formula	space group	theory	result
τ-Mo2Co21B6	-	DFT-r2SCAN	maximum atomic magnetic moment μ_max 2.12 Bohr magnetons; saturation magnetic polarisation J_s 1.03 T; magnitude of the spin polarisation P at the Fermi energy 44 %; min(E_non-FM) − E_FM 20 meV per magnetic atom
Cd4Al6O12Te	I-43m, #217	DFT-HSE06	formation energy -2.4 eV atom⁻¹